In₇Ni₄La₃ (C2/m)
functional: r2SCAN meta-GGA
states at the Fermi level per eV per atom of its element (La 5d): 0.73
states at the Fermi level per eV per atom of its element (La 4f): 0.081
states at the Fermi level per eV per atom of its element (Ni 3d): 0.45
states at the Fermi level per eV per atom of its element (In 5s): 0.050
states at the Fermi level per eV per atom of its element (In 5p): 0.40

TiCrSi (P-62m)
functional: r2SCAN meta-GGA
states at the Fermi level per eV per atom of its element (Ti 3d): 0.32
states at the Fermi level per eV per atom of its element (Cr 3d): 0.56
states at the Fermi level per eV per atom of its element (Si 3p): 0.051

Mg3Co7B2 (R-3m)
functional: r2SCAN meta-GGA
states at the Fermi level per eV per atom of its element (Co 3d): 0.48
states at the Fermi level per eV per atom of its element (B 2p): 0.069

ZnCuCaSr (R3m)
functional: r²SCAN+rVV10
states at the Fermi level per eV per atom of its element (Sr 4d): 0.78
states at the Fermi level per eV per atom of its element (Ca 3d): 0.54
states at the Fermi level per eV per atom of its element (Cu 3d): 0.060
states at the Fermi level per eV per atom of its element (Zn 3d): 0.006

PtPd₂Ca₈ (Cm)
functional: r2SCAN meta-GGA
states at the Fermi level per eV per atom of its element (Ca 3d): 0.35
states at the Fermi level per eV per atom of its element (Pd 4d): 0.065
states at the Fermi level per eV per atom of its element (Pt 5d): 0.071

Al₅Sc₄Y (P4/mmm)
functional: r2SCAN meta-GGA
states at the Fermi level per eV per atom of its element (Y 4d): 0.45
states at the Fermi level per eV per atom of its element (Sc 3d): 0.55
states at the Fermi level per eV per atom of its element (Al 3p): 0.12

Ir₉La₂B₆ (P6/mmm)
functional: r2SCAN meta-GGA
states at the Fermi level per eV per atom of its element (La 5d): 0.35
states at the Fermi level per eV per atom of its element (La 4f): 0.041
states at the Fermi level per eV per atom of its element (Ir 5d): 0.18
states at the Fermi level per eV per atom of its element (B 2p): 0.12

In₃CuNi (Imma)
functional: r2SCAN meta-GGA
states at the Fermi level per eV per atom of its element (Ni 3d): 0.39
states at the Fermi level per eV per atom of its element (Cu 3d): 0.070
states at the Fermi level per eV per atom of its element (In 5s): 0.063
states at the Fermi level per eV per atom of its element (In 5p): 0.25

VP₄ (C2/c)
functional: r2SCAN meta-GGA
states at the Fermi level per eV per atom of its element (V 3d): 0.65
states at the Fermi level per eV per atom of its element (P 3p): 0.11

Ga₆Fe₆Er (Immm)
functional: r2SCAN meta-GGA
states at the Fermi level per eV per atom of its element (Er 5d): 0.36
states at the Fermi level per eV per atom of its element (Fe 3d): 0.48
states at the Fermi level per eV per atom of its element (Ga 4s): 0.024
states at the Fermi level per eV per atom of its element (Ga 4p): 0.26

SnPd₅Ti₆ (Cmmm)
functional: r2SCAN meta-GGA
states at the Fermi level per eV per atom of its element (Ti 3d): 1.19
states at the Fermi level per eV per atom of its element (Pd 4d): 0.26
states at the Fermi level per eV per atom of its element (Sn 5s): 0.048
states at the Fermi level per eV per atom of its element (Sn 5p): 0.28

VRuAs (P-62m)
functional: r2SCAN meta-GGA
states at the Fermi level per eV per atom of its element (V 3d): 0.96
states at the Fermi level per eV per atom of its element (Ru 4d): 0.52
states at the Fermi level per eV per atom of its element (As 4s): 0.013
states at the Fermi level per eV per atom of its element (As 4p): 0.092

Nb₄Ta₂C₃P₃ (C2/c)
functional: r2SCAN meta-GGA
states at the Fermi level per eV per atom of its element (Ta 5d): 0.40
states at the Fermi level per eV per atom of its element (Nb 4d): 0.54
states at the Fermi level per eV per atom of its element (C 2p): 0.084
states at the Fermi level per eV per atom of its element (P 3p): 0.13

Y6Fe (Pnma)
functional: r2SCAN meta-GGA
states at the Fermi level per eV per atom of its element (Y 4d): 0.73
states at the Fermi level per eV per atom of its element (Fe 3d): 0.24

Mg2Pt2Zn3 (C2/m)
functional: r2SCAN meta-GGA
states at the Fermi level per eV per atom of its element (Pt 5d): 0.13
states at the Fermi level per eV per atom of its element (Zn 3d): 0.005

AcMg2Au (Cmcm)
functional: r2SCAN meta-GGA
states at the Fermi level per eV per atom of its element (Ac 6d): 1.24
states at the Fermi level per eV per atom of its element (Ac 5f): 0.19
states at the Fermi level per eV per atom of its element (Au 5d): 0.044